DFT results

1. ZnO (zinc oxide), selenium substituting for oxygen (Se_O): DD-RSH-CAM dNN(Se–O) at q = +2 1.86 angstrom, off-centre displacement of the Se atom at charge +2 0.50 angstrom, dNN(Se–Zn) at q = 0 2.31 angstrom, off-centre displacement of the Se atom at charge 0 0.07 angstrom
2. ZrO2 (Pca21), Se on O's site, on the 4a site with 3 Zr + 1 O neighbours at a mean 2.23 Å: DD-RSH-CAM (remark: this charge state isn't settled) dNN(Se–O) at q = +4 1.76 angstrom, off-centre displacement of the Se atom at charge +4 1.34 angstrom, dNN(Se–O) at q = +2 1.83 angstrom, off-centre displacement of the Se atom at charge +2 0.17 angstrom, dNN(Se–Zr) at q = 0 2.43 angstrom, off-centre displacement of the Se atom at charge 0 0.51 angstrom
3. bixbyite indium oxide, selenium substituting for oxygen (Se_O): r2SCAN dNN(Se–O) at q = +6 1.72 angstrom, off-centre displacement of the Se atom at charge +6 1.97 angstrom, dNN(Se–O) at q = +4 1.78 angstrom, off-centre displacement of the Se atom at charge +4 1.81 angstrom, dNN(Se–O) at q = +2 1.86 angstrom, off-centre displacement of the Se atom at charge +2 0.92 angstrom
4. α-Al2O3 (R-3c), Se on O's site: r2SCAN (remark: this charge state isn't settled) dNN(Se–O) at q = +6 1.69 angstrom, off-centre displacement of the Se atom at charge +6 1.25 angstrom, dNN(Se–O) at q = +5 1.71 angstrom, off-centre displacement of the Se atom at charge +5 1.25 angstrom, dNN(Se–O) at q = +4 1.76 angstrom, off-centre displacement of the Se atom at charge +4 1.25 angstrom
5. rutile tin dioxide, selenium substituting for oxygen (Se_O): r2SCAN (remark: this charge state isn't settled) dNN(Se–O) at q = +6 1.72 angstrom, off-centre displacement of the Se atom at charge +6 1.61 angstrom, dNN(Se–O) at q = +4 1.77 angstrom, off-centre displacement of the Se atom at charge +4 1.61 angstrom, dNN(Se–Sn) at q = +1 2.39 angstrom, off-centre displacement of the Se atom at charge +1 0.56 angstrom